DFT results

Al8SbAs7 (space group F-43m), interstitial Na, an ordered alloy by DFT-HSE06 (remark: a lower state may be missing; this method missed its lab check) => highest stable charge 1 e, lowest stable charge 0.00 e
tungsten monocarbide (WC) (space group P-6m2, hexagonal), (01-12)-oriented surface, WC-type structure, 16.1 Å slab relaxed in a 1×1 surface cell, cleaved between planes 0.41 Å apart, C-terminated on one side and W-terminated on the other, on the W-terminated face, for the topmost W atom by DFT-r2SCAN (remark: r2SCAN probably overstates the clean faces' magnetism) => outward displacement from the bulk site -0.15 Å, lateral displacement from the bulk site 0.03 Å, Bader charge 0.84 e, shortest W-C distance 2.047 Å, atomic magnetic moment 0.43 μB
ordered In0.25Al0.75As (space group P-43m, cubic), Y(Al) defect, atomically ordered alloy by DFT-r2SCAN => Bader charge of the Y atom (defect charge 0) 1.82 e
CuCl(110) surface, reaction Cu* + Cl* + 2 NMe3(g) → Cu vacancy + CuCl(NMe3)2(g) at a top Cu atom (originally bonded to 3 Cl), 1.60 nm² surface cell by HSE06-D3(BJ)//r2SCAN+rVV10 (remark: not checked against measurements; the whole slab distorted, so it may not be the real surface) => overall reaction energy per atom removed 0.76 eV
alpha-aluminium oxide, Mo(Al) defect, charge -1, spin 1, about C3 symmetry, nucleus: Al with 6 O at 1.88 to 2.00 Å, 2.53 Å from the atom with the most spin by DD-PBE0 on HSE06 geometries => quadrupole coupling eQVzz/h of ²⁷Al -0.38 MHz, net spin on the atom (in its Voronoi cell) -0.006 electrons
aqueous cleavage of the Si-H bond of SiF3-H by F⁻ with NH4⁺, 3 more waters included explicitly, 1 mol dm⁻³ etchant with its components already associated, proceeds associatively by ωB97M-V/SMD//B3LYP-D4 (remark: this method missed its lab check) => electronic energy of the reactant complex relative to the separated reactants -20.6 kJ/mol, electronic energy of the first intermediate relative to the separated reactants (adduct) -93.2 kJ/mol, electronic energy of the second transition state relative to the separated reactants (Si-O forms) -76.0 kJ/mol, electronic energy of the second intermediate relative to the separated reactants (adduct) -88.6 kJ/mol, electronic energy of the third transition state relative to the separated reactants (Si-H breaks and 3 H transfers) -22.1 kJ/mol, electronic energy of the product complex relative to the separated reactants -153.2 kJ/mol
Co on Cu(111)-supported pseudomorphic bilayer Rh (one adatom) by transition-state theory on PBEsol with r2SCAN+rVV10's prefactor (remark: not checked against measurements; a lower route may have been missed; probably depends on the cell's size; the added element's arrangement is assumed) => rate per path of hopping in the second easiest direction (25 °C) 3700 s⁻¹, rate per path of hopping in the second easiest direction (100 °C) 220000 s⁻¹, rate per path of hopping in the second easiest direction (250 °C) 2.4e+07 s⁻¹, rate per path of hopping in the second easiest direction (400 °C) 3.2e+08 s⁻¹
zinc monoselenide (ZnSe), As(Se) defect, charge -1, atom: Se with 4 Zn at 2.43 to 2.49 Å, 4.0 Å from the defect by PBEsol ΔSCF on r2SCAN geometries (remark: such values missed their lab check, which had only other elements) => core-level Se 3d binding-energy shift (relative to the perfect crystal) -0.38 eV
amorphous oxide with a metal composition of In:Ga:Zn = 3:2:1, O atom (bonded to 3 In; 3.33 Å from the defect) at interstitial H (charge -1; as a hydroxyl; nearest metals Ga at 2.5 Å, In at 2.7 Å, In at 2.9 Å, In at 2.9 Å and In at 3.0 Å) by HSE06 on r2SCAN geometries (remark: such values missed their lab check; a learned potential made the glass; it may ionize in a larger cell; metals trap two of the electrons, and in HSE06 such forms are almost never as stable as charge +1; includes a lasting rearrangement of the glass) => quadrupole coupling C_Q of ¹⁷O 5.76 MHz
Ga-Zn-O in the amorphous phase (Ga:Zn at. ratio 1:5), O atom (bonded to 5 Zn; to 4 Zn without the defect; 4.00 Å from the defect) at an O vacancy holding one H (charge -1; as H on metal; the missing O was bonded to 4 Zn; nearest metals Zn at 1.9 Å, Zn at 2.0 Å, Zn at 2.1 Å, Zn at 2.2 Å and Zn at 3.4 Å) by HSE06 on r2SCAN geometries (remark: such values missed their lab check; a learned potential made the glass; it may ionize in a larger cell; metals trap two of the electrons, and in HSE06 such forms are almost never as stable as charge +1) => quadrupole coupling C_Q of ¹⁷O -3.23 MHz
short-circuited W(110)/Hf0.5Zr0.5O2(001)/W(110) capacitor with a polar Pca2_1 film, 8 cation planes thick, ordered alloy, bcc W strained to fit the film, abrupt single-domain model, polarization counted from cubic fluorite, with Mg in place of all the outermost cations and 1 O removed for each outermost cation at its top interface, polarized toward the top interface, at the interface that the polarization points toward by r2SCAN+rVV10 (remark: not checked against measurements; the film became distorted at an interface; the film reconstructed here) => areal density of contacts from the film's Mg to the electrode's W 20.2 per nm², shortest length of contacts from the film's Mg to the electrode's W 2.98 Å, mean length of contacts from the film's Mg to the electrode's W 3.26 Å
migration of sulfur in the plane of the coincidence interface between Ir(111) and the N-terminated (111) face of TiN, near-coincidence 16:13 cell, rotated through 13.9°, TiN layer under 0.8% and 0.8% in-plane strain by DFT-r2SCAN (remark: this method missed its lab check; an idealized interface) => migration barrier of the pair of substitutional S and a vacancy on Ir sites (along [-101]) 2.21 eV, migration barrier of the pair of substitutional S and a vacancy on Ir sites (along [1-21]) 2.21 eV, migration barrier of the S interstitial or interstitialcy (along [-101]) 1.36 eV, migration barrier of the S interstitial or interstitialcy (along [1-21]) 1.36 eV
boron monoarsenide (BAs) (space group F-43m, cubic), fully relaxed (001)[110] shear deformation by RPBE (remark: not checked against measurements) => engineering shear strain at the peak stress 24.5 %
reaction Sc(Me-amd)3* → Sc(Me-amd)2* + Me-amd* on Al/Sc-terminated Al3Sc(111) precovered with 6.9 CH3 per nm², 2.03 nm² cell, Me-amd: N,N'-dimethylacetamidinate by harmonic transition-state theory on optB88-vdW//rev-vdW-DF2 (remark: the same calculation in rev-vdW-DF2 missed its lab check on clean surfaces' barriers; the layer rearranges into a higher form than its reference, and a lower one may exist; no saddle, and the path may rise further; may be too fast, as any rise to the separated fragments isn't counted) => log10 of the forward rate constant in s⁻¹ (200 °C) -6.3, log10 of the forward rate constant in s⁻¹ (300 °C) -3.8, log10 of the forward rate constant in s⁻¹ (400 °C) -2.1, log10 of the reaction probability per collision from the gas (300 °C, if the layer doesn't block it) -13.2
Si(001)–Al2O3 interface, O atom (bonded to 3 Al at 1.72 to 2.02 Å; 2.4 Å from the defect's centre; 2.3 Å into the amorphous Al2O3 from the interface) at an O vacancy (charge 0; 3.8 Å into the amorphous Al2O3 from the interface) in a stack by HSE06 ΔSCF (remark: atoms' shifts narrowly missed their lab check; one small model of the interface; includes a wider rearrangement of the stack) => core-level O 1s binding-energy shift (relative to the mean line inside the amorphous Al2O3 without the defect) -0.99 eV
adsorbate-free Al(111), B atom (in BCl2; bonded to 2 Cl, and to 2 Al of the surface) of the adsorbed product of the step BCl3 → BCl2* + Cl*, adsorption density 0.91 nm⁻² by PBEsol ΔSCF on r2SCAN+rVV10 geometries (remark: its lab check passed, but had no case like this; the product may have lower forms) => core-level B 1s binding energy (from the Fermi level, calibrated to one measured line) 189.94 eV